DFT results

Compound; Symmetry; Method; Remark; Formation energy [eV atom⁻¹]
francium rubidium titanium chloride FrRbTiCl6; F-43m, #216; r2SCAN+D3(BJ)-ATM; -; -2.17
PbMg3TeSSe2; Cm; MS2; doubtful: it includes the strain energy of another functional's geometry; -1.01